Simulation summary

* Ti$_{2}$Ag$_{2}$Cu$_{2}$InAl in P$\bar{4}$m2, No. 115: HSE computed band gap 0.0 eV
* TeSe$_{3}$O in P1, No. 1, biaxially strained by -2% in the (010) plane: HSE computed band gap 2.1 eV